DFT results

Q: What does DFT (r2SCAN) give for FeGeP6 (space group C2/m)?
A: The imaginary part of the dielectric constant due to interband transitions at 3 eV is 21 and the imaginary part of the dielectric constant due to interband transitions at 5 eV is 17.

Task: estimate the DFT (r2SCAN) result for InVTi2 (space group P4/mmm).
Answer: imaginary part of the dielectric constant due to interband transitions at 0.5 eV 38, imaginary part of the dielectric constant due to interband transitions at 0.75 eV 32, imaginary part of the dielectric constant due to interband transitions at 1 eV 30, imaginary part of the dielectric constant due to interband transitions at 1.25 eV 25, imaginary part of the dielectric constant due to interband transitions at 1.5 eV 20 and imaginary part of the dielectric constant due to interband transitions at 2 eV 20

Task: estimate the DFT (r2SCAN) result for Ti3GeC2 (space group P63/mmc).
Answer: imaginary part of the dielectric constant due to interband transitions at 3 eV 15 and imaginary part of the dielectric constant due to interband transitions at 5 eV 12

Task: estimate the DFT (r2SCAN) result for Ga2CuY2Ge (space group P-6m2).
Answer: imaginary part of the dielectric constant due to interband transitions at 3 eV 10 and imaginary part of the dielectric constant due to interband transitions at 5 eV 10

Q: What does DFT (r2SCAN) give for Pd6Cu5Bi (space group Cmmm)?
A: The imaginary part of the dielectric constant due to interband transitions at 0.5 eV is 74, the imaginary part of the dielectric constant due to interband transitions at 0.75 eV is 44, the imaginary part of the dielectric constant due to interband transitions at 1 eV is 32, the imaginary part of the dielectric constant due to interband transitions at 1.25 eV is 28, the imaginary part of the dielectric constant due to interband transitions at 1.5 eV is 25 and the imaginary part of the dielectric constant due to interband transitions at 2 eV is 19.

Task: estimate the DFT (r2SCAN) result for Mg3AgZn (space group Pmmn).
Answer: imaginary part of the dielectric constant due to interband transitions at 0.5 eV 59, imaginary part of the dielectric constant due to interband transitions at 0.75 eV 48, imaginary part of the dielectric constant due to interband transitions at 1 eV 34, imaginary part of the dielectric constant due to interband transitions at 1.25 eV 30, imaginary part of the dielectric constant due to interband transitions at 1.5 eV 43 and imaginary part of the dielectric constant due to interband transitions at 2 eV 18

Task: estimate the DFT (r2SCAN) result for Ag6ZrY (space group Pmm2).
Answer: imaginary part of the dielectric constant due to interband transitions at 3 eV 9.1 and imaginary part of the dielectric constant due to interband transitions at 5 eV 8.2

Q: What does DFT (r2SCAN) give for SrPd2Zn2 (space group I4/mmm)?
A: The imaginary part of the dielectric constant due to interband transitions at 3 eV is 6.5 and the imaginary part of the dielectric constant due to interband transitions at 5 eV is 4.0.

Q: What does DFT (r2SCAN) give for Y8Ge3PS4 (space group R-3m)?
A: The imaginary part of the dielectric constant due to interband transitions at 3 eV is 8.1 and the imaginary part of the dielectric constant due to interband transitions at 5 eV is 7.0.

Q: What does DFT (r2SCAN) give for ReMo3Nb4 (space group Pmmm)?
A: The imaginary part of the dielectric constant due to interband transitions at 3 eV is 22 and the imaginary part of the dielectric constant due to interband transitions at 5 eV is 21.

Q: What does DFT (r2SCAN) give for Ta6O (space group C2/m)?
A: The imaginary part of the dielectric constant due to interband transitions at 0.5 eV is 49, the imaginary part of the dielectric constant due to interband transitions at 0.75 eV is 42, the imaginary part of the dielectric constant due to interband transitions at 1 eV is 40, the imaginary part of the dielectric constant due to interband transitions at 1.25 eV is 36, the imaginary part of the dielectric constant due to interband transitions at 1.5 eV is 31 and the imaginary part of the dielectric constant due to interband transitions at 2 eV is 24.

Task: estimate the DFT (r2SCAN) result for Rh2NiB2 (space group C2/c).
Answer: imaginary part of the dielectric constant due to interband transitions at 0.5 eV 65, imaginary part of the dielectric constant due to interband transitions at 0.75 eV 40, imaginary part of the dielectric constant due to interband transitions at 1 eV 32, imaginary part of the dielectric constant due to interband transitions at 1.25 eV 30, imaginary part of the dielectric constant due to interband transitions at 1.5 eV 25 and imaginary part of the dielectric constant due to interband transitions at 2 eV 23

Q: What does r2SCAN+rVV10 give for TiNb2Se6 (space group C2/m)?
A: The imaginary part of the dielectric constant due to interband transitions at 3 eV is 5.7 and the imaginary part of the dielectric constant due to interband transitions at 5 eV is 11.

Q: What does DFT (r2SCAN) give for CuSn2 (space group Pnma)?
A: The imaginary part of the dielectric constant due to interband transitions at 0.5 eV is 152, the imaginary part of the dielectric constant due to interband transitions at 0.75 eV is 107, the imaginary part of the dielectric constant due to interband transitions at 1 eV is 83, the imaginary part of the dielectric constant due to interband transitions at 1.25 eV is 62, the imaginary part of the dielectric constant due to interband transitions at 1.5 eV is 45 and the imaginary part of the dielectric constant due to interband transitions at 2 eV is 26.

Q: What does DFT (r2SCAN) give for Ga8RuSc2 (space group P4/mmm)?
A: The imaginary part of the dielectric constant due to interband transitions at 0.5 eV is 52, the imaginary part of the dielectric constant due to interband transitions at 0.75 eV is 52, the imaginary part of the dielectric constant due to interband transitions at 1 eV is 42, the imaginary part of the dielectric constant due to interband transitions at 1.25 eV is 35, the imaginary part of the dielectric constant due to interband transitions at 1.5 eV is 27 and the imaginary part of the dielectric constant due to interband transitions at 2 eV is 31.

Q: What does DFT (r2SCAN) give for BiSnNb (space group Fddd)?
A: The imaginary part of the dielectric constant due to interband transitions at 0.5 eV is 37, the imaginary part of the dielectric constant due to interband transitions at 0.75 eV is 40, the imaginary part of the dielectric constant due to interband transitions at 1 eV is 38, the imaginary part of the dielectric constant due to interband transitions at 1.25 eV is 31, the imaginary part of the dielectric constant due to interband transitions at 1.5 eV is 29 and the imaginary part of the dielectric constant due to interband transitions at 2 eV is 27.

Task: estimate the DFT (r2SCAN) result for Cu2LaSbAs (space group P4/nmm).
Answer: imaginary part of the dielectric constant due to interband transitions at 3 eV 15 and imaginary part of the dielectric constant due to interband transitions at 5 eV 7.4

Q: What does DFT (r2SCAN) give for CuPtPdNi (space group P4mm)?
A: The imaginary part of the dielectric constant due to interband transitions at 0.5 eV is 92, the imaginary part of the dielectric constant due to interband transitions at 0.75 eV is 67, the imaginary part of the dielectric constant due to interband transitions at 1 eV is 44, the imaginary part of the dielectric constant due to interband transitions at 1.25 eV is 34, the imaginary part of the dielectric constant due to interband transitions at 1.5 eV is 29 and the imaginary part of the dielectric constant due to interband transitions at 2 eV is 18.

Task: estimate the DFT (r2SCAN) result for YZr3Al8 (space group P3m1).
Answer: imaginary part of the dielectric constant due to interband transitions at 3 eV 20 and imaginary part of the dielectric constant due to interband transitions at 5 eV 11

Q: What does DFT (r2SCAN) give for Mg2Ag5Au (space group Pbam)?
A: The imaginary part of the dielectric constant due to interband transitions at 3 eV is 3.9 and the imaginary part of the dielectric constant due to interband transitions at 5 eV is 3.7.

Task: estimate the DFT (r2SCAN) result for PtYbGe (space group Pnma).
Answer: imaginary part of the dielectric constant due to interband transitions at 3 eV 9.8 and imaginary part of the dielectric constant due to interband transitions at 5 eV 8.3

Q: What does DFT (r2SCAN) give for SmTl3 (space group Pm-3m)?
A: The imaginary part of the dielectric constant due to interband transitions at 3 eV is 11 and the imaginary part of the dielectric constant due to interband transitions at 5 eV is 5.7.

Q: What does DFT (r2SCAN) give for Ag5PtPd2 (space group Pbam)?
A: The imaginary part of the dielectric constant due to interband transitions at 3 eV is 11 and the imaginary part of the dielectric constant due to interband transitions at 5 eV is 4.3.

Task: estimate the DFT (r2SCAN) result for Bi2Ca2BaO7 (space group I4/mmm).
Answer: imaginary part of the dielectric constant due to interband transitions at 0.5 eV 0.00, imaginary part of the dielectric constant due to interband transitions at 0.75 eV 2.0, imaginary part of the dielectric constant due to interband transitions at 1 eV 10, imaginary part of the dielectric constant due to interband transitions at 1.25 eV 0.10, imaginary part of the dielectric constant due to interband transitions at 1.5 eV 0.01 and imaginary part of the dielectric constant due to interband transitions at 2 eV 0.62

Task: estimate the DFT (r2SCAN) result for AlZn2Pt4Y (space group R-3m).
Answer: imaginary part of the dielectric constant due to interband transitions at 0.5 eV 83, imaginary part of the dielectric constant due to interband transitions at 0.75 eV 50, imaginary part of the dielectric constant due to interband transitions at 1 eV 39, imaginary part of the dielectric constant due to interband transitions at 1.25 eV 26, imaginary part of the dielectric constant due to interband transitions at 1.5 eV 25 and imaginary part of the dielectric constant due to interband transitions at 2 eV 16

Task: estimate the DFT (r2SCAN) result for HfZr3Pd4 (space group Pm).
Answer: imaginary part of the dielectric constant due to interband transitions at 3 eV 9.6 and imaginary part of the dielectric constant due to interband transitions at 5 eV 10

Q: What does DFT (r2SCAN) give for Au3Cu4Pd (space group Pmma)?
A: The imaginary part of the dielectric constant due to interband transitions at 0.5 eV is 49, the imaginary part of the dielectric constant due to interband transitions at 0.75 eV is 27, the imaginary part of the dielectric constant due to interband transitions at 1 eV is 22, the imaginary part of the dielectric constant due to interband transitions at 1.25 eV is 17, the imaginary part of the dielectric constant due to interband transitions at 1.5 eV is 14 and the imaginary part of the dielectric constant due to interband transitions at 2 eV is 12.

Q: What does DFT (r2SCAN) give for Ti3AlN4 (space group Pm-3m)?
A: The imaginary part of the dielectric constant due to interband transitions at 0.5 eV is 17, the imaginary part of the dielectric constant due to interband transitions at 0.75 eV is 7.8, the imaginary part of the dielectric constant due to interband transitions at 1 eV is 8.4, the imaginary part of the dielectric constant due to interband transitions at 1.25 eV is 4.0, the imaginary part of the dielectric constant due to interband transitions at 1.5 eV is 2.3 and the imaginary part of the dielectric constant due to interband transitions at 2 eV is 1.5.

Task: estimate the DFT (r2SCAN) result for PuCa4H10 (space group R-3m).
Answer: imaginary part of the dielectric constant due to interband transitions at 0.5 eV 1.9, imaginary part of the dielectric constant due to interband transitions at 0.75 eV 2.0, imaginary part of the dielectric constant due to interband transitions at 1 eV 1.7, imaginary part of the dielectric constant due to interband transitions at 1.25 eV 3.4, imaginary part of the dielectric constant due to interband transitions at 1.5 eV 3.5 and imaginary part of the dielectric constant due to interband transitions at 2 eV 1.9

Task: estimate the DFT (r2SCAN) result for GaMg6Si (space group Amm2).
Answer: imaginary part of the dielectric constant due to interband transitions at 3 eV 11 and imaginary part of the dielectric constant due to interband transitions at 5 eV 2.1

Task: estimate the DFT (r2SCAN) result for Ga3Ru4Sc (space group Pmmm).
Answer: imaginary part of the dielectric constant due to interband transitions at 0.5 eV 88, imaginary part of the dielectric constant due to interband transitions at 0.75 eV 54, imaginary part of the dielectric constant due to interband transitions at 1 eV 28, imaginary part of the dielectric constant due to interband transitions at 1.25 eV 18, imaginary part of the dielectric constant due to interband transitions at 1.5 eV 11 and imaginary part of the dielectric constant due to interband transitions at 2 eV 8.5

Task: estimate the DFT (r2SCAN) result for InPd3Na2 (space group R-3m).
Answer: imaginary part of the dielectric constant due to interband transitions at 3 eV 8.3 and imaginary part of the dielectric constant due to interband transitions at 5 eV 2.9